Computed values

* Ba3RuO6 (C2/m): r²SCAN density ρ 6.06 g/cm^3
* PbLi10Si2O10 (No. 12): r²SCAN density ρ 3.61 g/cm^3
* Sr2CaPd3As4 (P-4m2): r²SCAN density ρ 6.34 g/cm^3
* Sn3Pd4 (No. 139): r²SCAN (remark: elastically unstable) density ρ 10.4 g/cm^3
* Fe2PdO (Ima2): r²SCAN density ρ 7.54 g/cm^3
* AuCu2Pt2 (No. 65): r²SCAN density ρ 16.3 g/cm^3
* Ba2AcUO6 (P21/c): r2SCAN+U density ρ 7.61 g/cm^3
* SnZn3Ca2 (No. 69): r²SCAN density ρ 4.85 g/cm^3
* IrNiTi2 (No. 69): r²SCAN density ρ 10.1 g/cm^3
* Ga3CoCa2 (No. 194): r²SCAN density ρ 5.15 g/cm^3
* Sn5Mg4Ca (No. 123): r²SCAN (remark: elastically unstable) density ρ 4.91 g/cm^3
* CrTa2O6 (P42/mnm): r2SCAN+U density ρ 8.30 g/cm^3
* Sn2PdNiBa (No. 119): r²SCAN density ρ 7.33 g/cm^3
* Sn4Cu3RhSr2 (No. 115): r²SCAN density ρ 7.06 g/cm^3
* CuPt4Sr2Sb3 (No. 115): r²SCAN density ρ 10.4 g/cm^3
* SnInPd2Sr (No. 129): r²SCAN density ρ 7.60 g/cm^3
* Bi2Pd2Sr (No. 12): r2SCAN+rVV10 density ρ 9.31 g/cm^3
* Sr2FeRhO6 (R-3): r2SCAN+U density ρ 5.92 g/cm^3
* C6H8N2NiO4S (No. 63): r2SCAN+rVV10 density ρ 2.34 g/cm^3
* Ag3RhP2O8 (No. 12): r²SCAN density ρ 6.15 g/cm^3
* Ca4Sr5 (No. 139): r²SCAN density ρ 2.19 g/cm^3
* MgZnGa6 (P4/mmm): r²SCAN (remark: elastically unstable) density ρ 6.07 g/cm^3
* Sn4Pd3RhBa2 (No. 115): r²SCAN density ρ 8.02 g/cm^3
* SnPt2LaSb (No. 129): r²SCAN density ρ 11.3 g/cm^3
* AlAg3Ba2Ge4 (No. 115): r²SCAN density ρ 6.64 g/cm^3
* Ba3La (P-6m2): r²SCAN density ρ 4.00 g/cm^3
* Pt5B2 (No. 15): r²SCAN density ρ 18.2 g/cm^3
* NiCuLa2O6 (No. 2): r2SCAN+U density ρ 7.22 g/cm^3
* SnGa3In3 (No. 148): r²SCAN (remark: elastically unstable) density ρ 6.71 g/cm^3
* MnCuBaSe3 (No. 11): r²SCAN density ρ 5.64 g/cm^3
* GaRh4La2As3 (No. 115): r²SCAN density ρ 8.82 g/cm^3
* Ag2SrGeS4 (No. 31): r2SCAN+rVV10 density ρ 4.46 g/cm^3; vs measured: Ag2SrGeS4 (tetragonal, I-42m): density = 4.688 g/cm³ (calculated from X-ray cell)